{"formula": "Cu2HgSnTe4", "sg": "I-42m", "case": "vanadium dopant on a Cu site, 1 in 8", "xc": "PET-OMat-S (machine-learned potential)", "substitutional energy [eV]": 0.89}
{"formula": "TiCoSi", "sg": "P31m", "case": "W_Si defect (next to 6 Co and 3 Ti), 1 in 9", "xc": "DFT-HSE06", "remark": "doubtful: it includes the strain energy of another functional's geometry", "substitutional energy [eV]": 3.73}
{"formula": "Hf5C3Sn2", "sg": "C2/m", "case": "N_C defect (site 2 of 2), 1 in 9", "xc": "DFT-PBEsol", "remark": "doubtful: two programs disagree under PBEsol", "substitutional energy [eV]": -1.55}
{"formula": "Ti3Pt", "sg": "Pm-3n", "case": "Nb substituting for Ti, 1 in 24", "xc": "r2SCAN+SOC", "remark": "doubtful: it includes the strain energy of another functional's geometry", "substitutional energy [eV]": 0.09}
{"formula": "La6AuAg", "sg": "C2/m", "case": "Pt substituting for Ag, 1 in 4", "xc": "DFT-r2SCAN", "substitutional energy [eV]": -1.99}
{"formula": "ordered Si0.5Sn0.5", "sg": "Cm", "case": "Sb_Sn defect (site 5 of 5), 1 in 15", "xc": "DFT-PBEsol", "remark": "doubtful", "substitutional energy [eV]": 0.66}
{"formula": "ordered Si0.5Ge0.5", "sg": "P-6m2", "case": "As_Ge defect (site 1 of 3), 1 in 24", "xc": "PET-OMat-S (machine-learned potential)", "substitutional energy [eV]": 0.24}
{"formula": "ScCu5Sn2", "sg": "P4/mmm", "case": "Nb_Sc defect, 1 in 4", "xc": "DFT-PBEsol", "substitutional energy [eV]": 1.28}
{"formula": "stannite-type Cu2ZnGeTe4", "case": "Co_Ge defect, 1 in 4", "xc": "DFT-HSE06", "remark": "doubtful: it includes the strain energy of another functional's geometry", "substitutional energy [eV]": 0.34}
{"formula": "ordered ZnS0.5Se0.5", "sg": "Cm", "case": "Cl_S defect (site 1 of 3), 1 in 9", "xc": "r2SCAN+SOC", "remark": "doubtful: it includes the strain energy of another functional's geometry", "substitutional energy [eV]": 1.81}
{"formula": "LuAgSn", "sg": "P31m", "case": "Bi_Sn defect (next to 3 Ag and 6 Lu), 1 in 9", "xc": "r2SCAN+SOC", "remark": "doubtful: it includes the strain energy of another functional's geometry", "substitutional energy [eV]": 0.59}
{"formula": "YVO4", "sg": "I41/amd", "case": "Dy substituting for Y, 1 in 6", "xc": "MS-PBEl", "remark": "doubtful: it includes the strain energy of another functional's geometry", "substitutional energy [eV]": 0.62}
{"formula": "ordered AlAs0.5Sb0.5", "sg": "Pm", "case": "Zn_Al defect (site 1 of 6), 1 in 12", "xc": "DFT-r2SCAN", "substitutional energy [eV]": 0.76}
{"formula": "rock salt scandium monoselenide", "case": "B_Se defect, 1 in 16", "xc": "DFT-PBEsol", "remark": "doubtful", "substitutional energy [eV]": 1.54}
{"formula": "Pd4Cu", "sg": "I4/mmm", "case": "Ag_Cu defect, 1 in 5", "xc": "DFT-r2SCAN", "substitutional energy [eV]": 0.43}
{"formula": "Co5Ni3Si4", "sg": "Pm", "case": "Ge_Si defect (site 4 of 4), 1 in 8", "xc": "MACE-MPA-0 (machine-learned potential)", "substitutional energy [eV]": 0.90}
{"formula": "AuCu3", "sg": "P6_3/mmc", "case": "Ag_Cu defect, 1 in 18", "xc": "DFT-PBEsol", "substitutional energy [eV]": 0.34}
{"formula": "Cd6S5Se", "sg": "P2/m", "case": "P_Se defect, 1 in 4", "xc": "DFT-r2SCAN", "substitutional energy [eV]": 2.23}
{"formula": "Nb3S4", "sg": "P6_3/m", "case": "Al_Nb defect, 1 in 12", "xc": "DFT-r2SCAN", "substitutional energy [eV]": 1.15}
{"formula": "La4SnSb2", "sg": "I-42d", "case": "Ga_Sn defect, 1 in 4", "xc": "MACE-MPA-0 (machine-learned potential)", "substitutional energy [eV]": 0.70}
{"formula": "Hf2TaS4Se2", "sg": "P-1", "case": "Cl_Se defect, 1 in 8", "xc": "BEEF-vdW", "remark": "doubtful: it includes the strain energy of another functional's geometry", "substitutional energy [eV]": -0.96}
{"formula": "In5Al3As4Sb4", "sg": "R3m", "case": "Ge substituting for Sb (site 4 of 4), 1 in 12", "xc": "DFT-r2SCAN", "substitutional energy [eV]": 0.89}
{"formula": "Sc4GeTe3", "sg": "Cmmm", "case": "Br_Te defect (site 2 of 2), 1 in 12", "xc": "PET-MAD-S 1.6 (machine-learned potential)", "substitutional energy [eV]": 0.43}
{"formula": "YTlSSe", "sg": "P63mc", "case": "P substituting for Se, 1 in 8", "xc": "DFT-HSE06", "remark": "doubtful: it includes the strain energy of another functional's geometry", "substitutional energy [eV]": 2.89}